Simulation summary

We ran DFT-PBE on La2Ti2O7 [Fd-3m] (on the lattice of La2Zr2O7) and found that its electron band mass is 0.96 m0.
When MgBiVO5 [P21/c] is calculated with DFT-PBEsol (remark: doubtful), the electron band mass is 3.32 m0.
We ran WC on Sn2SeO3 [R-3m] and found that its electron band mass is 0.25 m0.
We ran LDA (VWN) on KAuS [Cmcm, no. 63] and found that its electron band mass is 0.44 m0.
We ran r²SCAN+D4 on K₃NaTe₂O₆ [P3̄, no. 147] (under biaxial strain of -2.4% in the (0001) plane) and found that its electron band mass is 1.17 m0.
We ran DFT-PBE on Pb₂SbPO₆ [Pmm2, no. 25] and found that its electron band mass is 0.33 m0.
When Sr3HfZr2O9 [P4/mmm] (+2% uniaxial strain along [001]) is calculated with rev-vdW-DF2, the electron band mass is 0.50 m0.
As measured, unstrained TiO2 (anatase, I41/amd) has an electron mass of 1 m_e (smallest effective mass, slightly oxygen-deficient). When TiO₂ [Pnma, no. 62] (under biaxial strain of +1.5% in the (001) plane) is calculated with DFT (LDA), the electron band mass is 0.86 m0.